Within r²SCAN, Zn3(AsO4)(BO3) [Pna21, No. 33] is found to have a formation energy of -1.77 eV per atom.
Within r²SCAN, Ti6Ga2O [C2/m, No. 12] (nonmagnetic calculation) is found to have a formation energy of -0.97 eV per atom.
Within r²SCAN, Sc4GeSe3 [P2/c, No. 13] is found to have a formation energy of -1.66 eV per atom.
Within r²SCAN+rVV10, Pd2CuAl4 [R-3m, No. 166] is found to have a formation energy of -0.60 eV per atom.
Within r²SCAN, Ta4CN [C2/m, No. 12] is found to have a formation energy of -0.83 eV per atom.
Within r²SCAN+rVV10, AgInGeSe4 [I-4, No. 82] is found to have a formation energy of -0.43 eV per atom.
Nb3Mo [Fm-3m, No. 225] was studied in r²SCAN, where its formation energy equals -0.06 eV per atom.
Within r²SCAN, Eu2Si [Pnma, No. 62] is found to have a formation energy of -0.54 eV per atom.
NbMo2O6 [P42/mnm, No. 136] was studied in r²SCAN, where its formation energy equals -2.30 eV per atom.
Within r²SCAN, NdAuIn [P-62m] is found to have a formation energy of -0.85 eV per atom.
Within r²SCAN, ScSn3 [Cmcm] is found to have a formation energy of -0.33 eV per atom.
Y5W2O12 [C2/m, No. 12] was studied in r²SCAN+U, where its formation energy equals -3.38 eV per atom.
Within r²SCAN, Pd3PtSe4 [P42/m] is found to have a formation energy of -0.39 eV per atom.
Sb2SeS2 [Pnma, No. 62] was studied in r²SCAN+rVV10, where its formation energy equals -0.22 eV per atom.
Within r²SCAN+U+rVV10, FeVSbO6 [P42nm, No. 102] is found to have a formation energy of -1.97 eV per atom.
Within r²SCAN, Mg4OF6 [P42/nmc, No. 137] is found to have a formation energy of -3.59 eV per atom.
Within r²SCAN, FeN2 [Pnnm, No. 58] is found to have a formation energy of 0.16 eV per atom.
Lu5Si3C [P63/mcm] was studied in r²SCAN, where its formation energy equals -0.72 eV per atom.
Within r²SCAN0, RbBa7Sr8O16 [C2/m, No. 12] is found to have a formation energy of -2.68 eV per atom.
Within r²SCAN, BaSiP2 [C2/c, No. 15] is found to have a formation energy of -0.88 eV per atom.
InGeS3 [P-31m] was studied in r²SCAN+rVV10, where its formation energy equals -0.57 eV per atom.
Within r²SCAN, La7Pb3O2 [Cmmm, No. 65] is found to have a formation energy of -1.47 eV per atom.
ZnAl2O4 spinel [Fd-3m, No. 227] was studied in r²SCAN0, where its formation energy equals -2.98 eV per atom. As measured, ZnAl2O4 (Fd-3m) has a formation enthalpy of -2071 kJ/mol (298 K).
Bi4O4Se3 [Cm] was studied in r²SCAN+rVV10, where its formation energy equals -0.96 eV per atom.